Mg substituting for Ru in RuB [P-6m2] (1 in 18) was studied in PBEsol, where its substitution energy equals 2.54 eV.

A Cl atom occupying a Se lattice site in TaMo3S6Se2 [P-6m2] (substitution level 1/8) was studied in rVV10, where its substitution energy equals -1.39 eV.

Within MACE-MPA-0 (machine-learned potential), Ga substituting for Si (site 1 of 4) in HfW2TiSi4 [Pm] (1 in 16) (remark: doubtful: it relaxed to a cell whose proportions differ from the given one's by over 8%) is found to have a substitution energy of -0.01 eV.

Within HSE06, Ag substituting for Li in LiMnO2 [Fddd] (1 in 8) is found to have a substitution energy of 4.86 eV.

A Zr atom occupying a Ta lattice site in TaNbWMo [Cmm2] (substitution level 1/9) was studied in HSE06, where its substitution energy equals 0.94 eV.

Ga substituting for Ge (5-fold site) in LaCoGe3 [I4mm] (1 in 15) was studied in SG4 (remark: doubtful: it includes the strain energy of another functional's geometry), where its substitution energy equals 0.17 eV.

A Ge atom occupying an In lattice site in famatinite-type In0.25Ga0.75P (substitution level 1/4) was studied in r2SCAN, where its substitution energy equals 1.49 eV.

A Zn atom occupying an As lattice site in enargite (Cu3AsS4) (substitution level 1/4) was studied in PBEsol, where its substitution energy equals -0.80 eV.

A vanadium atom occupying a Mo lattice site in Al2MoO6 [P4_2/mnm] (substitution level 1/4) was studied in r2SCAN, where its substitution energy equals 0.58 eV.

A Sr atom occupying a K lattice site in KNaCd2Sb2 [P-3m1] (substitution level 1/4) was studied in r2SCAN+D3(BJ)-ATM+SOC (remark: doubtful: it includes the strain energy of another functional's geometry), where its substitution energy equals -0.61 eV.

A Ti atom occupying a Hf lattice site in HfPd3 [Pm-3m] (substitution level 1/8) was studied in r2SCAN (remark: doubtful: the run may have ended in a false, metastable or unconverged electronic or spin state), where its substitution energy equals 0.76 eV.

An As atom occupying a Ru lattice site in Ru2Al3 [I4/mmm] (substitution level 1/10) was studied in HSE06, where its substitution energy equals 3.29 eV.